First-principles data

formula & system & functional & remark & segregation energy from an interstitial site in bulk NiSi (negative if bound) [eV] \\
\hline
F interstitial at the (011) twin boundary in MnP-type NiSi & ground-state interstitial site, Γ = 1/0.66 atoms/nm² & DFT (r2SCAN) & not checked against measurements & -0.55 \\